DFT results

With DFT (r2SCAN), we obtain for mode I cleavage on (111) in cubic Si in Fd3̄m, No. 227 (fracture between adjacent planes of atoms initially 2.36 Å apart) an areal density of broken bonds of 7.8 per nm² and an elastic stiffness C′_33 (x′_3 along the plane normal) of 208 GPa.